Calculated properties

amorphous SiO₂ slab terminated with OH at an areal density of 4.1 nm⁻², etch step (*O)2SiF2 + FNO(g) → (*O)SiF3 + *ONO (FNO breaking the Si-O back bond; once the site has reacted with 1 HF), at the Si that starts bonded to F at 1.57, F at 1.58, O at 1.60 and O at 1.61 Å, whose 1.61 Å bond breaks, 1.45 nm² cell by r2SCAN+rVV10 (remark: one patch of a glass that a learned potential made; one site of one small amorphous model; the surface is metastable, as it has a lower form) → highest occupied level of the slab (before the step, relative to vacuum) -8.03 eV, lowest unoccupied level of the slab (before the step, relative to vacuum) -1.70 eV, change in the cell's outward dipole (with the products adsorbed, from the surface before the step) 0.08 e Å
amorphous Si3N4 with 4.3 NH2 and 4.3 NH per nm², full inhibitor layer of (3-aminopropyl)triethoxysilane (bound by APTES → SiC9H22NO3* + H*, opening a bond of the surface), 1.16 nm² cell, 1.7 molecules per nm² by r2SCAN+rVV10 (remark: one patch of a glass that a learned potential made; sensitive to the site; the slab has a lower form; this layer may not form) → highest occupied level of the slab (relative to vacuum) -4.54 eV, lowest unoccupied level of the slab (relative to vacuum) -0.78 eV
bare Si(001) slab with 2×1 surface periodicity, reaction GeH3SiH3(g) → GeH2SiH3* + H* (dissociative adsorption) at the two atoms of one dimer (bare Si and bare Si), 2.36 nm² cell by r2SCAN+rVV10 (remark: its k-points omit Γ, so the gap may be too wide) → highest occupied level of the slab (before the step, relative to vacuum) -5.35 eV, lowest unoccupied level of the slab (before the step, relative to vacuum) -4.77 eV